strontium bismuth oxide (SrBi2O4) in No. 12, under an applied pressure of 3 GPa | DFT-LDA | calculated band gap 2.4 eV
cubic ZrO2 in Fm-3m | GW (G₀W₀@PBE) | calculated band gap 4.8 eV; vs expt.: band gap 5.8 eV (cubic fluorite, indirect)
Ti2TaMoNi2 intermetallic in No. 99 | EAM (force field) (remark: doubtful: it relaxed to a cell whose proportions differ from the given one's by over 8%) | volume 15 Å³ per atom
Eu3Mg4Y intermetallic in No. 123 | HSE06 hybrid DFT | magnetic moment 2.8 μB per atom
vanadium gallium sulfide (V2GaS4) in No. 141 | HSE06 hybrid DFT | magnetic moment 0.0 μB per atom
mercury indium antimonide (HgInSb) in No. 12 | WC | density of states within about 0.2 eV of the Fermi level 0.359 states/eV per atom
CsKNa2Mg4P4 in No. 107 | PBE0 | calculated band gap 2.6 eV
TiCuAg3Al intermetallic in No. 38 | DFT-LDA (remark: doubtful: it includes the strain energy of another functional's geometry) | formation energy -0.1 eV per atom